DFT results

| Crystal | System | Method | Remark | Result |
|---|---|---|---|---|
| V_O plus 2 N replacing 2 neighboring O, near the a-Al2O3/a-InGaZnO4 heterointerface | 0.2 Å into the amorphous InGaZnO4 from interface 1 | HSE06 | one site in one model; this method missed its lab check | isotropic hyperfine coupling constant A_iso of the 14N nucleus with the most spin density, charge state +1 21.5 MHz |
| an O vacancy with added N near the interface of amorphous SiO2 on amorphous InGaZnO4 (model 2) | 1.3 Å into the amorphous InGaZnO4 from interface 2 | HSE06 | one site in one model; this method missed its lab check | isotropic hyperfine coupling constant A_iso of the 14N nucleus with the most spin density, charge state +3 29.9 MHz |
| O vacancy with added N near the interface of orthorhombic Hf0.5Zr0.5O2(100) on amorphous SiO2 | 0.3 Å into the orthorhombic Hf0.5Zr0.5O2 from interface 1 | HSE06 | one site in one model; this method missed its lab check | isotropic hyperfine coupling constant A_iso of the 14N nucleus with the most spin density, charge state +3 17.7 MHz |
| Ga vacancy near the interface of Al2O3 on GaN(0001) | 1.6 Å into the GaN from interface 2, the N face, (000-1), of GaN against Al2O3, at a site bonded to 4 N | HSE06 | one site in one model; this method missed its lab check | isotropic hyperfine coupling constant A_iso of the 14N nucleus with the most spin density, charge state -1 16.5 MHz |
| Si dangling bond (backed by three C) with N in place of the Si near the interface of Al2O3 on 4H-SiC(0001) | 0.9 Å into the 4H-SiC from interface 1, the Si face, (0001), of 4H-SiC against Al2O3 | HSE06 | one site in one model; this method missed its lab check | isotropic hyperfine coupling constant A_iso of the 14N nucleus with the most spin density, charge state -1 57.3 MHz |
| N-decorated O vacancy near the interface of amorphous Al2O3 on amorphous SiO2 | 0.6 Å into the amorphous Al2O3 from interface 1 | HSE06 | one site in one model; this method missed its lab check | isotropic hyperfine coupling constant A_iso of the 14N nucleus with the most spin density, charge state +2 34.0 MHz |
| N-decorated O vacancy near the interface of amorphous Al2O3 on amorphous InGaZn4O7 | 5.2 Å into the amorphous Al2O3 from interface 1 | HSE06 | one site in one model; this method missed its lab check | isotropic hyperfine coupling constant A_iso of the 14N nucleus with the most spin density, charge state 0 24.3 MHz |
| an N dangling bond (backed by three Ga) near the interface of Al2O3 on Al0.25Ga0.75N(0001) | 1.2 Å into the Al0.25Ga0.75N from interface 2, the N face, (000-1), of Al0.25Ga0.75N against Al2O3 | HSE06 | one site in one model; this method missed its lab check | isotropic hyperfine coupling constant A_iso of the 14N nucleus with the most spin density, charge state 0 33.1 MHz |
| N-decorated O vacancy near the interface of amorphous HfO2 on amorphous InGa3Zn2O8 | 0.1 Å into the amorphous HfO2 from interface 2 | HSE06 | one site in one model; this method missed its lab check | isotropic hyperfine coupling constant A_iso of the 14N nucleus with the most spin density, charge state 0 24.6 MHz |
| an N dangling bond (backed by two Si) near the interface of Si4O5N2 on Si(001) | 4.5 Å into the amorphous Si4O5N2 from interface 2 | HSE06 | one site in one model; this method missed its lab check | isotropic hyperfine coupling constant A_iso of the 14N nucleus with the most spin density, charge state 0 23.9 MHz |
| near-interface N dangling bond back-bonded to three Ga atoms in HfO2/GaN(0001) | 1.2 Å into the GaN from interface 2, the N face, (000-1), of GaN against HfO2 | HSE06 | one site in one model; this method missed its lab check | isotropic hyperfine coupling constant A_iso of the 14N nucleus with the most spin density, charge state 0 31.7 MHz |
| substitutional N on an O site with added H near the amorphous HfO2/amorphous InGaZn4O7 interface | 2.7 Å into the amorphous InGaZn4O7 from interface 1 | HSE06 | one site in one model; the passivant doesn't stay bonded at the defect; this method missed its lab check | isotropic hyperfine coupling constant A_iso of the 14N nucleus with the most spin density, charge state +4 22.1 MHz |
| near-interface N dangling bond back-bonded to three Ga atoms in Al2SiO5/GaN(0001) | 1.2 Å into the GaN from interface 2, the N face, (000-1), of GaN against Al2SiO5 | HSE06 | one site in one model; this method missed its lab check | isotropic hyperfine coupling constant A_iso of the 14N nucleus with the most spin density, charge state 0 33.9 MHz |
| an O vacancy with added N near the interface of amorphous HfO2 on amorphous In3GaZn2O8 | 0.5 Å into the amorphous In3GaZn2O8 from interface 1 | HSE06 | one site in one model; this method missed its lab check | isotropic hyperfine coupling constant A_iso of the 14N nucleus with the most spin density, charge state 0 27.3 MHz |
| V_O+NH near the interface of amorphous Al2O3 on amorphous In3GaZn2O8 | 0.4 Å into the amorphous In3GaZn2O8 from interface 1 | HSE06 | one site in one model; this method missed its lab check | isotropic hyperfine coupling constant A_iso of the 14N nucleus with the most spin density, charge state +3 33.1 MHz |
| V_O plus 2 N replacing 2 neighboring O, near the a-HfO2/a-In2O3 heterointerface | 2.4 Å into the amorphous In2O3 from interface 1 | HSE06 | one site in one model; this method missed its lab check | isotropic hyperfine coupling constant A_iso of the 14N nucleus with the most spin density, charge state +3 25.4 MHz |